First-principles data

Al3MgZr5 (P63/mcm, hexagonal); r²SCAN; absorptive part of the interband relative permittivity at 3 eV 17; absorptive part of the interband relative permittivity at 5 eV 8.5
BBi3S6 (Cmc21, orthorhombic); r²SCAN; electric field gradient Vzz at B -0.35 ×10²¹ V/m²; B quadrupolar asymmetry parameter ηQ 0.39; magnitude of the B quadrupole coupling constant 0.344 MHz; highest ν_NQR(B) 0.176 MHz
Ba2As6O11 (P-1); r²SCAN; n(O 2p) per atom summed over filled states 5.0; centre of gravity of the occupied O 2p states with respect to the top of the valence band -3.06 eV
RuY6Zn5 (Cmmm, orthorhombic); r²SCAN; maximum ρλ over the transport axes 25.8 ×10⁻¹⁶ Ω m²
Ti3VZn4 (Pmmm, orthorhombic); r²SCAN (remark: metallic, and in good metals electrons carry most of the heat); B/G 1.72; longitudinal sound velocity 5.67 km/s; shear sound velocity 3.25 km/s; average sound velocity 3.61 km/s; Debye characteristic temperature 436 K; minimum lattice thermal conductivity 1.1 W m-1 K-1
AgCa2Cu2 (P4/mbm, tetragonal); r²SCAN; formation energy from the elements -0.11 eV/atom
Ga2PdZr (P4/mmm, tetragonal); r²SCAN; n(Ga 4p) per atom summed over filled states 2.1; Ga 4p-band center vs. EF (occupied states) -3.30 eV
CrMn2Ni (P4/mmm, tetragonal); r²SCAN; formation energy from the elements -0.15 eV/atom
Cr3Am(BO3)4 (C2); HSE06; calculated band gap 3.34 eV
C6H6CdCl2N4 (P21/c); r²SCAN+rVV10; elastic constant C46 1.0 GPa
CsK2O5Pu (Immm, orthorhombic); r²SCAN+U; electric field gradient Vzz at Cs 16.9 ×10²¹ V/m²; Cs quadrupolar asymmetry parameter ηQ 0.46; magnitude of the Cs quadrupole coupling constant 1.40 MHz; highest ν_NQR(Cs) 0.294 MHz; electric field gradient Vzz at K -2.04 ×10²¹ V/m²; K quadrupolar asymmetry parameter ηQ 0.50
Pd3Ti4W (P4/mmm, tetragonal); r²SCAN; 3d-projected local density of states at the Fermi level per eV per titanium atom 1.01; 5d-projected local density of states at the Fermi level per eV per tungsten atom 0.65; 4d-projected local density of states at the Fermi level per eV per palladium atom 0.29
B2Ca3Ni6Ru (R-3m, rhombohedral); r²SCAN; formation energy from the elements -0.26 eV/atom
ordered Ba0.5Sr1.5Si (Pmc21, orthorhombic); r²SCAN; elastic constant C11 55.0 GPa; elastic constant C12 22.3 GPa; elastic constant C13 16.1 GPa; elastic constant C22 52.9 GPa; elastic constant C23 20.1 GPa; elastic constant C33 45.2 GPa
Ag2Cl8KU (P-1, triclinic); HSE06; calculated band gap 1.60 eV
CaNp2O8Zn (Cmmm, orthorhombic); r²SCAN; energy above the ground-state hull 27 meV/atom; crystal binding energy relative to isolated atoms 5.78 eV/atom; ρ 7.31 g/cm3; ΔEf with SOC -2.904 eV/atom
FeMo5Nb6 (Immm, orthorhombic); r²SCAN; elastic constant C44 56.7 GPa; elastic constant C55 119 GPa; elastic constant C66 53.2 GPa
As2PtSr (P2/m, monoclinic); r²SCAN; ε′(633 nm) 7.0; Im(ε) at 633 nm 17
LaAuOSe (Cmme); r²SCAN; DOS effective mass md* of the conduction band 1.6 mₑ; effective density of states in the conduction band at 300 K 5e+19 per cm³; CB1–CB2 separation 0.64 eV; effective hole mass 0.38 mₑ; effective hole mass for density of states calculations 0.48 mₑ; effective density of states in the valence band at 300 K 8.3e+18 per cm³
AlO6PbSb (P-31c, trigonal); r²SCAN + SOC; r2SCAN-calculated gap including spin-orbit effects 0.95 eV
CoPt3Si4Y2 (P-4m2, tetragonal); r²SCAN; shear modulus 63.5 GPa; E 168 GPa; Poisson's ratio σ 0.32; ρ 9.32 g/cm3; bulk modulus (K) 159 GPa; elastic anisotropy index Aᵁ 0.24
ScMnGa (Imma); r²SCAN; ε′(633 nm) -3.1; Im(ε) at 633 nm 16
ordered Hf0.25Zr0.75 (Pmmn, orthorhombic); r²SCAN; absorptive part of the interband relative permittivity at 0.5 eV 30; absorptive part of the interband relative permittivity at 0.75 eV 55; absorptive part of the interband relative permittivity at 1 eV 41; absorptive part of the interband relative permittivity at 1.25 eV 38; absorptive part of the interband relative permittivity at 1.5 eV 35; absorptive part of the interband relative permittivity at 2 eV 29
AgF6Si (P-1, triclinic); HSE06; calculated band gap 2.86 eV
Eu2Se4Si (P21/m, monoclinic); r²SCAN+rVV10 shifted to the HSE06 gap; RI at 589 nm (along b) 2.51; RI (589 nm, ⊥ bc plane) 2.63; refractive index along the c axis at 589 nm 2.83
CuScZn (P-62m, hexagonal); r²SCAN; L* 81; colour parameter a* -8; colour coordinate b* 7; CIE 1976 a,b chroma 10
Bi2ClF5 (Immm, orthorhombic); r²SCAN; cell volume per atom 15.9 Å³ per atom
Hf2CoSb (P21/m); r²SCAN; elastic constant C11 237 GPa; elastic constant C12 72.6 GPa; elastic constant C13 83.5 GPa; elastic constant C22 185 GPa; elastic constant C23 103 GPa; elastic constant C33 188 GPa
CrFeNb2 (P4/mmm, tetragonal); r²SCAN; net magnetization 0.26 T; spin polarization at the Fermi level 15 %
Co3MnPt12 (P4/mmm, tetragonal); r²SCAN; 3d-projected local density of states at the Fermi level per eV per manganese atom 0.21; 3d-projected local density of states at the Fermi level per eV per cobalt atom 0.56; 5d-projected local density of states at the Fermi level per eV per platinum atom 0.82
Gd2SnH2 (I4/mmm); r²SCAN; n(Gd 5d) per atom summed over filled states 2.1; Gd 5d-band center vs. EF (occupied states) -3.11 eV; n(Gd 4f) per atom summed over filled states 7.0; Gd 4f-band center vs. EF (occupied states) -5.79 eV; n(Sn 5s) per atom summed over filled states 1.3; Sn 5s-band center vs. EF (occupied states) -7.38 eV
CuKNa4O2Te (P4/mmm, tetragonal); r²SCAN; n(K 3p) per atom summed over filled states 6.0; centre of gravity of the occupied K 3p states with respect to the top of the valence band -13.18 eV; n(Cu 3d) per atom summed over filled states 9.5; centre of gravity of the occupied Cu 3d states with respect to the top of the valence band -1.67 eV; n(O 2p) per atom summed over filled states 5.3; centre of gravity of the occupied O 2p states with respect to the top of the valence band -2.43 eV